Computed values

HSE06 run on alpha-aluminum oxide [R-3c], complex formed by a substitutional lanthanum impurity at the aluminum site and a substitutional carbon impurity at the aluminum site, charge +2, spin 1/2, about C1 symmetry, nucleus: O with 3 Al at 1.79 to 1.98 Å, 2.08 Å from the atom with the most spin finished: smallest-magnitude principal value of the ¹⁷O hyperfine tensor = -28.8 MHz, oxygen-17 hyperfine interaction tensor eigenvalue with the middle absolute value = -29.1 MHz, largest-magnitude principal value of the ¹⁷O hyperfine tensor = -210 MHz, core correction A1c to the ¹⁷O Fermi-contact hyperfine coupling = 49.7 MHz
r2SCAN run on zircon-type ZrSiO4, complex formed by a substitutional yttrium impurity at the zirconium site and a substitutional nitrogen impurity at the oxygen site, energetically preferred configuration in each charge state (remark: not checked against measurements) finished: relaxation volume ΔV_rel of the 0 charge state = 10.7 Å^3
HSE06 run on Si dangling bond (backed by two Si and one O) with added H near the interface of SiO2 on Si(001) under 1.5% biaxial tension, d_int = 0.8 Å (in Si, from interface #2) (remark: one site in one model) finished: net magnetic moment (spin only) in charge state 0 = 0.00 μB
transition-state theory on HSE06-D3(BJ)//r²SCAN+rVV10 run on hydroxylated (101) surface of α-cristobalite SiO2, 4.9 OH nm⁻², all single silanols, reaction O-Zr(MeCp)2(OMe)* + O3 → O-Zr(MeCp)(OMe)(MeCpO3)* (oxidant's insertion; following O-H* + Zr(MeCp)2Me(OMe) → O-Zr(MeCp)2(OMe)* + CH4; the grafted Zr is bonded to one O of the surface), periodic surface cell, 1.63 nm² (remark: not checked against measurements; one determinant describes ozone poorly) finished: log10(rate/s⁻¹) per free site from the gas at 1 Torr, 100 °C = 1.9, log10(rate/s⁻¹) per free site from the gas at 1 Torr, 200 °C = 1.7, log10(rate/s⁻¹) per free site from the gas at 1 Torr, 300 °C = 1.5, log10(rate/s⁻¹) per free site from the gas at 1 Torr, 400 °C = 1.5, log10 of the rate constant in s⁻¹ from the adsorbed state at 100 °C = 11.5, log10 of the rate constant in s⁻¹ from the adsorbed state at 200 °C = 11.8